Calculated properties

trigonal Hf2NbC3 (P-3m1, trigonal), Ti_Hf, 1/8 substitution | SevenNet-l3i5 (machine-learned potential) | substitution energy 0.42 eV
Cr2GaC MAX phase (P63/mmc), Pb substituting for Ga, 1 in 8 | r2SCAN+rVV10 (remark: doubtful: the cells may be in different spin or electronic states, so their differences needn't come from the stated change) | substitution energy 0.33 eV
cubic MgLaZnIn (F-43m, cubic), Hg_Zn, 1/8 substitution | rMS-RPBEl (remark: doubtful: it includes the strain energy of another functional's geometry) | substitution energy -0.60 eV
monoclinic Rb2Ag2ZrS2Se2 (C2, monoclinic), La_Zr, 1/4 substitution | hybrid DFT (HSE06) (remark: doubtful: it includes the strain energy of another functional's geometry) | substitution energy 2.03 eV
cubic Ti3Zn3N (Fd-3m, cubic), B_N, 1/4 substitution | hybrid DFT (HSE06) | substitution energy 2.85 eV
trigonal MgPb3Sn2S6 (P3m1, trigonal), Cl_S (site 6 of 6), 1/18 substitution | DFT (r2SCAN) (remark: doubtful: the cells may differ in a second way, such as a distortion that only some of them made, so their differences needn't come from the stated change) | substitution energy -0.25 eV
TaWS2Se2, Br substituting for Se (next to 1 Ta and 2 W) in a sheet, 1 in 12 | rMS-RPBEl (remark: doubtful: it includes the strain energy of another functional's geometry) | substitution energy 0.26 eV
tetragonal TiFePt2 (P4/mmm, tetragonal), Ru_Fe, 1/8 substitution | DFT (LDA) (remark: doubtful: it includes the strain energy of another functional's geometry) | substitution energy 0.06 eV
tetragonal In2SnTe (I-42d, tetragonal), Zn_In, 1/16 substitution | hybrid DFT (HSE06) (remark: doubtful: it includes the strain energy of another functional's geometry) | substitution energy 0.66 eV
trigonal PtCuAl (P-3m1, trigonal), Ni_Pt, 1/12 substitution | MACE-MPA-0 (machine-learned potential) | substitution energy 0.81 eV
trigonal Mg3Ta6O11 (P-3m1, trigonal), Br_O (next to 4 Ta), 1/22 substitution | hybrid DFT (HSE06) (remark: doubtful: it includes the strain energy of another functional's geometry) | substitution energy 7.93 eV
cubic NaCrF6 (Fm-3m, cubic), Sr_Na, 1/4 substitution | DFT (LDA) (remark: doubtful: it includes the strain energy of another functional's geometry) | substitution energy -4.69 eV
rhombohedral Zr2InC (R-3m, rhombohedral), Sn_In, 1/7 substitution | hybrid DFT (HSE06) | substitution energy -0.37 eV
γ-MnP4, Ru_Mn (site 2 of 2), 1/8 substitution | r2SCAN+rVV10 | substitution energy -0.35 eV
rhombohedral KTlI2 (R-3m, rhombohedral), Cd_Tl, 1/7 substitution | SevenNet-l3i5 (machine-learned potential) | substitution energy 1.02 eV
Y6ZnTe3S2 (C2/m), Cl substituting for S, 1 in 6 | BEEF-vdW (remark: doubtful: it includes the strain energy of another functional's geometry) | substitution energy 1.41 eV